| compound | symmetry | system | measured | theory | vacuum work function [eV] |
|---|---|---|---|---|---|
| B6 Sc1 Ti2 | No. 191 | (0001) facet | - | r²SCAN | 3.45 |
| In3 Se4 | No. 166 | (0001) facet | - | r2SCAN+rVV10 | 5.17 |
| L10 PdZn | - | (110) facet | - | r²SCAN | 4.40 |
| Cr1 Cu1 Te2 | No. 164 | (0001) facet | - | r²SCAN | 5.20 |
| tantalum disilicide | No. 139 | (103) facet | TaSi2 (P6222): work function 4.71 eV (298 K) | r²SCAN | 4.37 |
| MgPt2Be2 | P4/mbm | (210) surface | - | r²SCAN | 3.92 |
| ordered Hf0.5Ti0.5Nb | No. 216 | (210) facet | - | PBEsol | 3.88 |
| Li1 Ti1 Zn2 | No. 225 | (221) facet | - | PBEsol | 3.80 |